First-principles data

Si_2O≡Si dangling bond near the interface in Si(001)/SiO2/HfO2 (0.6 Å into the Si from interface 1, the upper (001) face of Si against SiO2, total charge 0, reaction: Si-H + HCl → Si-Cl + H2) was studied in RPBE (remark: one path at one site in one model; the products have a lower arrangement; not checked against measurements), where its energy of the final state relative to the neutral passivated site alone and HCl in the gas equals 0.93 eV.

Within RPBE, a near-interface dangling-bond defect on a Si atom bonded to three O atoms, in SiO2 on the polar (0001)/(000-1) surfaces of 4H-SiC (4.6 Å into the amorphous SiO2 from interface 1, the Si face, (0001), of 4H-SiC against SiO2, total charge 0, reaction: Si-H + HCl → Si-Cl + H2) (remark: one path at one site in one model; the products have a lower arrangement; not checked against measurements) is found to have an energy of the final state relative to the neutral passivated site alone and HCl in the gas of 0.19 eV.